Simulation summary

r2SCAN+SOC gives a neutral rhodium monovacancy (site 3 of 3) in Rh4 Sb3 Sr2 Y1 in P-4m2, #115 (30 atoms per supercell) a density of states within about 0.4 eV of the Fermi level of 0.617 states/eV per atom.
PBEsol gives a neutral yttrium monovacancy in Sc4 Y1 in I4/mmm, #139 (25 atoms per supercell) a density of states within about 0.4 eV of the Fermi level of 1.800 states/eV per atom.
PBEsol gives Al1 Ir2 Ti1 Y1 in I-4m2, #119 a density of states within about 0.4 eV of the Fermi level of 0.730 states/eV per atom.
HSE06 gives vanadium at the iridium position in rutile-type IrO2 (sublattice concentration 1/8) (remark: doubtful: the cells may be in different spin or electronic states, so their differences needn't come from the stated change) a density of states within about 0.4 eV of the Fermi level of 0.152 states/eV per atom.